Computed values

| Crystal | Space group | Case | Theory | Remark | Substitutional energy [eV] |
|---|---|---|---|---|---|
| NbMoCr4 | F-43m | V substituting for Mo, 1 in 4 | HSE06 | doubtful: it includes the strain energy of another functional's geometry | -0.40 |
| Al3AsIn5P7 | R3m, No. 160 | P-site Sn (site 6 of 7), 1-in-28 replacement | PBEsol | - | 1.63 |
| TlCu2BiCl6 | R-3 | Pb substituting for Bi, 1 in 4 | r²SCAN | - | -0.32 |
| AsBePSn | I2_12_12_1, No. 24 | Sn-site Nb, 1-in-8 replacement | r²SCAN+D3(BJ)-ATM | - | 0.97 |
| strontium iridium platinum germanide (Sr2IrPt3Ge4) | C222, No. 21 | Sr-site La, 1-in-6 replacement | PET-OMat-S (machine-learned potential) | - | -0.89 |
| intermetallic Ba2MgAu | R3m, No. 160 | Mg-site Pb, 1-in-7 replacement | r²SCAN | - | -0.88 |
| Cs3F3O3Te | R3, No. 146 | O-site Cl, 1-in-9 replacement | HSE06 | - | 0.75 |
| C2Mo3N3Ta2 | P3m1, No. 156 | Mo-site Nb (site 1 of 3), 1-in-12 replacement | r²SCAN | - | -1.20 |
| Ta4SnC2As | P-6m2 | W substituting for Ta (site 1 of 2), 1 in 16 | PET-OMat-S (machine-learned potential) | - | 1.38 |
| intermetallic Fe3Co5 | R-3m, No. 166 | Co-site Ga (next to 8 Co), 1-in-20 replacement | r²SCAN | - | -0.70 |
| intermetallic NiCu7Zn4 | P-1, No. 2 | Cu-site Pt (next to 7 Cu, 2 Ni and 3 Zn), 1-in-14 replacement | r²SCAN | - | -0.68 |
| AgZnPO4 | I-4 | Sb substituting for P, 1 in 5 | r²SCAN | - | 5.07 |
| intermetallic ScCu5Sn2 | P4/mmm, No. 123 | Sc-site Hf, 1-in-4 replacement | vdW-DF2 | doubtful: it includes the strain energy of another functional's geometry | 0.80 |
| 6R-TaSe2 | R3m | Rh substituting for Ta (site 1 of 2), 1 in 8 | LDA | doubtful: it includes the strain energy of another functional's geometry | 1.05 |
| gallium telluride (Ga2Te5) | I4/m, No. 87 | Ga-site Al, 1-in-16 replacement | PET-OMat-S (machine-learned potential) | - | -0.29 |
| yttrium niobium iridium silicide (Y2NbIr4Si3) | P-4m2, No. 115 | Si-site Al (5-fold site), 1-in-12 replacement | PET-OMAD-S (machine-learned potential) | - | 0.99 |
| nickel oxide (Ni5O8) | R-3m, No. 166 | O-site S (3-fold site), 1-in-16 replacement | r²SCAN | doubtful: it includes the strain energy of another functional's geometry | 1.23 |
| intermetallic Ca3PdAg2 | P4/mmm, No. 123 | Pd-site Au, 1-in-4 replacement | N12 | - | -0.07 |
| intermetallic Ti5MnIr6 | P2/m, No. 10 | Ti-site Ta (next to 8 Ir and 4 Ti), 1-in-10 replacement | r²SCAN | not the ground state | 0.83 |
| potassium scandium thallium chloride (K2ScTlCl6) | R3, No. 146 | K-site Ba (site 1 of 2), 1-in-8 replacement | AM05 | doubtful: it includes the strain energy of another functional's geometry | -0.34 |
| lithium chloride (LiCl2) | P-1, No. 2 | Li-site Na, 1-in-8 replacement | LDA | doubtful: it includes the strain energy of another functional's geometry | 0.40 |
| InGaN2 | Cm | O substituting for N (site 8 of 8), 1 in 16 | r²SCAN | - | -1.64 |
| beryllium hafnium silicide (BeHfSi) | P6_3/mmc, No. 194 | Si-site Ga, 1-in-24 replacement | r²SCAN | doubtful | 0.38 |
| intermetallic Mg2Ga2Al3 | C2/m, No. 12 | Ga-site In, 1-in-8 replacement | PET-OMat-S (machine-learned potential) | - | 0.46 |
| Fe5Si3 | P63/mcm | Cu substituting for Si, 1 in 12 | r²SCAN | - | 1.26 |
| Bi3S2SbTe4 | Pm, No. 6 | Sb-site Ge, 1-in-4 replacement | SCAN | doubtful: it includes the strain energy of another functional's geometry | 0.34 |
| lanthanum platinum copper silicide (La2Pt4CuSi3) | C222, No. 21 | Si-site As (5-fold site), 1-in-9 replacement | r²SCAN | - | 0.30 |
| B20 NiSi | - | Ni-site Rh, 1-in-16 replacement | OFR2 | doubtful: it includes the strain energy of another functional's geometry | -0.73 |
| vanadium tantalum carbide (VTaC2) | P3, No. 143 | Ta-site Mo (site 3 of 3), 1-in-9 replacement | optB88-vdW | doubtful: it includes the strain energy of another functional's geometry | 0.53 |
| intermetallic NbPd2 | Immm, No. 71 | Pd-site Zn, 1-in-18 replacement | r²SCAN+rVV10 | - | 0.28 |
| CdS3TeZn3 | Cm, No. 8 | S-site Bi (site 3 of 3), 1-in-12 replacement | LDA | doubtful: it includes the strain energy of another functional's geometry | 2.64 |
| palladium indium sulfide (Pd2InS3) | P-3m1, No. 164 | In-site Pb, 1-in-6 replacement | r²SCAN+rVV10 | - | 0.41 |